We ran harmonic transition-state theory on rev-vdW-DF2 on the reaction Al(CH3)* → Al* + CH3* on Al/Sc-terminated Al3Sc(111) (remark: this method missed its lab check on barriers; a stray imaginary mode, so a lower structure may lie near) and found that its log10 of the forward rate constant in s⁻¹ (200 °C) is 1.0, its log10 of the forward rate constant in s⁻¹ (300 °C) is 3.2, its log10 of the forward rate constant in s⁻¹ (400 °C) is 4.7 and its log10 of the backward rate constant in s⁻¹ (300 °C, per site at unit coverages) is 6.4.
We ran harmonic transition-state theory on optB88-vdW//rev-vdW-DF2 on removal of the CH3NC(CH2)NCH3 ligand from adsorbed Ru(CH3NC(CH2)NCH3) on Ru(10-11) to form Ru* + CH3NC(CH2)NCH3* (remark: the same calculation in rev-vdW-DF2 missed its lab check on barriers) and found that its log10 of the forward rate constant in s⁻¹ (200 °C) is 4.8, its log10 of the forward rate constant in s⁻¹ (300 °C) is 6.3, its log10 of the forward rate constant in s⁻¹ (400 °C) is 7.3 and its log10 of the backward rate constant in s⁻¹ (300 °C, per site at unit coverages) is 5.3.
We ran harmonic transition-state theory on RPBE//rev-vdW-DF2 on the reaction BHI* → BH* + I* on Mo(110) (remark: no saddle, as the path falls straight to the products) and found that its log10 of the forward rate constant in s⁻¹ (200 °C) is 12.0, its log10 of the forward rate constant in s⁻¹ (300 °C) is 12.0, its log10 of the forward rate constant in s⁻¹ (400 °C) is 12.1 and its log10 of the backward rate constant in s⁻¹ (300 °C, per site at unit coverages) is 4.2.
When the reaction Mo(CH3C(CH2)(CH3)N)((CH3)3CN)* → Mo((CH3)3CN)* + CH3C(CH2)(CH3)N* on Si-terminated hexagonal MoSi2(10-11) is calculated with harmonic transition-state theory on rev-vdW-DF2 (remark: this method missed its lab check on barriers; the saddle has no imaginary mode on a rigid slab), the log10 of the forward rate constant in s⁻¹ (200 °C) is 0.5, the log10 of the forward rate constant in s⁻¹ (300 °C) is 2.7, the log10 of the forward rate constant in s⁻¹ (400 °C) is 4.3 and the log10 of the backward rate constant in s⁻¹ (300 °C, per site at unit coverages) is 3.3.
We ran harmonic transition-state theory on rev-vdW-DF2 on bond scission in RhCl(PF3)2* to give RhCl(PF3)* and PF3* on Rh(111) with a pre-existing CH3 adlayer of density 6.4 nm⁻² (1.57 nm² cell) (remark: this method missed its lab check on clean surfaces' barriers; the barrier may be too high, as the path starts above the reactants' lowest state; may be too fast, as any rise to the separated fragments isn't counted) and found that its log10 of the forward rate constant in s⁻¹ (200 °C) is 3.7, its log10 of the forward rate constant in s⁻¹ (300 °C) is 5.3, its log10 of the forward rate constant in s⁻¹ (400 °C) is 6.4 and its log10 of the reaction probability per collision from the gas (300 °C, if the layer doesn't block it) is 0.0.
We ran harmonic transition-state theory on rev-vdW-DF2 on the reaction CHCHCHCCH* → CHCCHCHC* + H* on Si-terminated NbSi2(10-12) (remark: this method missed its lab check on barriers) and found that its log10 of the forward rate constant in s⁻¹ (200 °C) is 5.6, its log10 of the forward rate constant in s⁻¹ (300 °C) is 6.9, its log10 of the forward rate constant in s⁻¹ (400 °C) is 7.9 and its log10 of the backward rate constant in s⁻¹ (300 °C, per site at unit coverages) is 6.4.
When SiCl2N(CH3)2(ads) → N(CH3)2(ads) + SiCl2(ads) on C54-phase TiSi2(111) with Si termination is calculated with harmonic transition-state theory on r²SCAN+rVV10//rev-vdW-DF2 (remark: the same calculation in rev-vdW-DF2 missed its lab check on barriers), the log10 of the forward rate constant in s⁻¹ (200 °C) is 6.2, the log10 of the forward rate constant in s⁻¹ (300 °C) is 7.5, the log10 of the forward rate constant in s⁻¹ (400 °C) is 8.5 and the log10 of the backward rate constant in s⁻¹ (300 °C, per site at unit coverages) is 10.2.
We ran harmonic transition-state theory on rev-vdW-DF2 on the reaction C2H5* → C2H4* + H* on Al-terminated θ-CuAl2(001) precovered with 4.1 C2H5 per nm² (1.46 nm² cell) (remark: this method missed its lab check on clean surfaces' barriers; the surface itself rearranges) and found that its log10 of the forward rate constant in s⁻¹ (200 °C) is -0.2, its log10 of the forward rate constant in s⁻¹ (300 °C) is 2.1, its log10 of the forward rate constant in s⁻¹ (400 °C) is 3.8 and its log10 of the backward rate constant in s⁻¹ (300 °C, per site at unit coverages) is 3.2.
We ran harmonic transition-state theory on optB88-vdW//rev-vdW-DF2 on the decomposition of adsorbed SiCl2OCH(CH2N(CH3)2)(CH3) to adsorbed dmap and SiCl2 on Ni-terminated δ-phase Ni2Si(100) (lattice parameters b < a < c) (dmap: 1-dimethylamino-2-propoxide) (remark: the same calculation in rev-vdW-DF2 missed its lab check on barriers; the barrier may be too low, as DFT didn't follow the whole path) and found that its log10 of the forward rate constant in s⁻¹ (200 °C) is 0.5, its log10 of the forward rate constant in s⁻¹ (300 °C) is 2.7, its log10 of the forward rate constant in s⁻¹ (400 °C) is 4.2 and its log10 of the backward rate constant in s⁻¹ (300 °C, per site at unit coverages) is 7.1.
We ran harmonic transition-state theory on r²SCAN+rVV10//rev-vdW-DF2 on the reaction Ir(MeCp)* + O* → Ir(cyclo[C(CH2)CHCHCHCH])* + OH* on Ir(211) (remark: the same calculation in rev-vdW-DF2 missed its lab check on barriers) and found that its log10 of the forward rate constant in s⁻¹ (200 °C, per site at unit coverages) is 0.6, its log10 of the forward rate constant in s⁻¹ (300 °C, per site at unit coverages) is 2.6, its log10 of the forward rate constant in s⁻¹ (400 °C, per site at unit coverages) is 4.1 and its log10 of the backward rate constant in s⁻¹ (300 °C, per site at unit coverages) is -3.3.
We ran harmonic transition-state theory on rev-vdW-DF2 on C–C bond cleavage in C2* to give 2 C* on W(110) (remark: this method missed its lab check on barriers) and found that its log10 of the forward rate constant in s⁻¹ (200 °C) is -6.3, its log10 of the forward rate constant in s⁻¹ (300 °C) is -2.8, its log10 of the forward rate constant in s⁻¹ (400 °C) is -0.4 and its log10 of the backward rate constant in s⁻¹ (300 °C, per site at unit coverages) is -1.7.
When CH3N(C)CH2CN(CH3)CH3* + O* → CH3N(C)CH2CN(CH2)CH3* + OH* on Ni(111) is calculated with harmonic transition-state theory on RPBE//rev-vdW-DF2, the log10 of the forward rate constant in s⁻¹ (200 °C, per site at unit coverages) is 2.1, the log10 of the forward rate constant in s⁻¹ (300 °C, per site at unit coverages) is 4.1, the log10 of the forward rate constant in s⁻¹ (400 °C, per site at unit coverages) is 5.6 and the log10 of the backward rate constant in s⁻¹ (300 °C, per site at unit coverages) is 5.7.
We ran harmonic transition-state theory on r²SCAN+rVV10//rev-vdW-DF2 on the elementary step Mo(PF3)3* + * → Mo(PF3)2* + PF3* on Si-terminated Mo3Si(110) (remark: the same calculation in rev-vdW-DF2 missed its lab check on barriers) and found that its log10 of the forward rate constant in s⁻¹ (200 °C) is -1.6, its log10 of the forward rate constant in s⁻¹ (300 °C) is 1.1, its log10 of the forward rate constant in s⁻¹ (400 °C) is 3.1 and its log10 of the backward rate constant in s⁻¹ (300 °C, per site at unit coverages) is 2.6.
When *CH2OH → *HCHO + *H on the Al/Ni-terminated NiAl(110) facet is calculated with harmonic transition-state theory on RPBE//rev-vdW-DF2, the log10 of the forward rate constant in s⁻¹ (200 °C) is 8.2, the log10 of the forward rate constant in s⁻¹ (300 °C) is 9.0, the log10 of the forward rate constant in s⁻¹ (400 °C) is 9.6 and the log10 of the backward rate constant in s⁻¹ (300 °C, per site at unit coverages) is 6.0.
We ran harmonic transition-state theory on r²SCAN+rVV10//rev-vdW-DF2 on the dissociation of adsorbed CH3O to adsorbed CH3 and O on Sc/Si-terminated ScSi(010) (unit cell with c < a < b) (remark: the same calculation in rev-vdW-DF2 missed its lab check on barriers) and found that its log10 of the forward rate constant in s⁻¹ (200 °C) is -3.8, its log10 of the forward rate constant in s⁻¹ (300 °C) is -0.7 and its log10 of the forward rate constant in s⁻¹ (400 °C) is 1.4.
When the reaction CH2C(C)CH2* → CH2CCH2* + C* on Mo/N-terminated β-Mo2N(001) is calculated with harmonic transition-state theory on RPBE//rev-vdW-DF2, the log10 of the forward rate constant in s⁻¹ (200 °C) is -6.6, the log10 of the forward rate constant in s⁻¹ (300 °C) is -3.1, the log10 of the forward rate constant in s⁻¹ (400 °C) is -0.6 and the log10 of the backward rate constant in s⁻¹ (300 °C, per site at unit coverages) is -4.6.